Crystal & Space group & Case & Functional & Remark & Result \\
\hline
Sc2Hf7N10 & C2/m & interstitial He & r²SCAN & in a cell of 38 atoms & binding energy of an extra helium atom to the host lattice -0.74 eV; volume occupied by a single inserted He atom 1.5 Å^3 \\
KLaTiO4 & P4/nmm & interstitial He & r²SCAN & - & binding energy of an extra helium atom to the host lattice -0.50 eV; volume occupied by a single inserted He atom 5.2 Å^3; change in total cell magnetisation on addition of one helium atom 0.00 μB \\
beta-MgMoO4 & C2/m & interstitial He & r²SCAN & - & binding energy of an extra helium atom to the host lattice -0.22 eV; volume occupied by a single inserted He atom 0.8 Å^3; change in total cell magnetisation on addition of one helium atom 0.00 μB \\
Zr2CN & No. 166 & interstitial helium & r²SCAN & - & binding energy of an extra helium atom to the host lattice -3.79 eV; volume occupied by a single inserted He atom 5.3 Å^3; change in total cell magnetisation on addition of one helium atom 0.00 μB \\
MoTi8C6Sb2 & No. 8 & interstitial helium & r²SCAN & - & binding energy of an extra helium atom to the host lattice -1.27 eV; volume occupied by a single inserted He atom 4.1 Å^3; change in total cell magnetisation on addition of one helium atom -1.99 μB \\
Pt7Ti6Ge7 & No. 146 & interstitial helium & r²SCAN & - & binding energy of an extra helium atom to the host lattice -0.63 eV; volume occupied by a single inserted He atom 2.0 Å^3; change in total cell magnetisation on addition of one helium atom 0.00 μB \\
BiY2O2 & No. 139 & interstitial helium & r²SCAN & - & binding energy of an extra helium atom to the host lattice -1.34 eV; volume occupied by a single inserted He atom 8.1 Å^3; change in total cell magnetisation on addition of one helium atom 0.00 μB \\
Lu3SiC & No. 63 & interstitial helium & r²SCAN & in a cell of 20 atoms & binding energy of an extra helium atom to the host lattice -1.46 eV; volume occupied by a single inserted He atom 1.8 Å^3 \\
Rh2Lu2CaGeSi2 & No. 63 & interstitial helium & r²SCAN & - & binding energy of an extra helium atom to the host lattice -1.28 eV; volume occupied by a single inserted He atom 4.6 Å^3; change in total cell magnetisation on addition of one helium atom 0.00 μB \\
HfSc2N & No. 166 & interstitial helium & r²SCAN & in a cell of 24 atoms & binding energy of an extra helium atom to the host lattice -1.74 eV; volume occupied by a single inserted He atom 4.2 Å^3 \\
Al3IrLu2 & No. 194 & interstitial helium & r²SCAN & in a cell of 12 atoms & binding energy of an extra helium atom to the host lattice -2.51 eV; volume occupied by a single inserted He atom 6.1 Å^3 \\
Pt3Pd3Na2GeSi3 & No. 8 & interstitial helium & r²SCAN & in a cell of 12 atoms & binding energy of an extra helium atom to the host lattice -0.76 eV; volume occupied by a single inserted He atom 3.2 Å^3 \\
Hf5Ti2N8 & C2/m & interstitial He & r²SCAN & in a cell of 15 atoms & binding energy of an extra helium atom to the host lattice -0.75 eV; volume occupied by a single inserted He atom 1.4 Å^3 \\
AlZn2Sc3N & No. 227 & interstitial helium & GGA-PBEsol & - & binding energy of an extra helium atom to the host lattice -1.93 eV; volume occupied by a single inserted He atom 0.7 Å^3; change in total cell magnetisation on addition of one helium atom 0.00 μB \\
Al2AgNaO4 & No. 7 & interstitial helium & r²SCAN & in a cell of 16 atoms & binding energy of an extra helium atom to the host lattice -0.83 eV; volume occupied by a single inserted He atom 4.0 Å^3 \\
GaSc4N3 & No. 194 & interstitial helium & r²SCAN & - & binding energy of an extra helium atom to the host lattice -1.58 eV; volume occupied by a single inserted He atom 4.3 Å^3; change in total cell magnetisation on addition of one helium atom 0.00 μB \\
HfPa2CaO8 & No. 111 & interstitial helium & r²SCAN & in a cell of 24 atoms & binding energy of an extra helium atom to the host lattice -0.86 eV; volume occupied by a single inserted He atom 3.0 Å^3 \\
HgPt6Pd2BaSi8 & No. 1 & interstitial helium & GGA-PBEsol & with one Ba atom pushed out of its site & binding energy of an extra helium atom to the host lattice -0.17 eV; volume occupied by a single inserted He atom 0.7 Å^3 \\
Hf2Ta2N5 & C2/m & interstitial He & r²SCAN & - & binding energy of an extra helium atom to the host lattice -0.95 eV; volume occupied by a single inserted He atom 1.6 Å^3; change in total cell magnetisation on addition of one helium atom 0.00 μB \\
β-trisilicon tetranitride & - & interstitial helium & r²SCAN & - & binding energy of an extra helium atom to the host lattice -0.46 eV; volume occupied by a single inserted He atom 0.7 Å^3; change in total cell magnetisation on addition of one helium atom 0.00 μB \\
zirconium(IV) oxide & No. 148 & interstitial helium & r²SCAN & - & binding energy of an extra helium atom to the host lattice -0.42 eV; volume occupied by a single inserted He atom 4.0 Å^3; change in total cell magnetisation on addition of one helium atom 0.00 μB \\
diyttrium tricarbonate & No. 38 & interstitial helium & r²SCAN & in a cell of 14 atoms & binding energy of an extra helium atom to the host lattice -0.02 eV; volume occupied by a single inserted He atom 0.5 Å^3 \\
Ga2Nb5C4 & No. 194 & interstitial helium & r²SCAN & - & binding energy of an extra helium atom to the host lattice -1.72 eV; volume occupied by a single inserted He atom 3.9 Å^3; change in total cell magnetisation on addition of one helium atom 0.00 μB \\
HfGe2 & Cmcm & interstitial He & r²SCAN & - & binding energy of an extra helium atom to the host lattice -2.90 eV; volume occupied by a single inserted He atom 8.3 Å^3; change in total cell magnetisation on addition of one helium atom 0.00 μB \\